* SmOBr in P4/nmm: r2SCAN+rVV10 shifted to the HSE06 gap refractive index at 589 nm (across c) 2.10, refractive index at 589 nm (along c) 2.02